DFT results

compound & case & functional & remark & C-13 A_iso for the atom with the most unpaired spin in the +1 charge state [MHz] \\
\hline
a C dangling bond (backed by three Si, a C adatom over a second-layer C) with added Cl near the interface of SiO2 on the polar faces of 4H-SiC & 0.4 Å into the amorphous SiO2 from interface 1, the Si face, (0001), of 4H-SiC against SiO2 & HSE & one site in one model; this method missed its lab check & 129.4 \\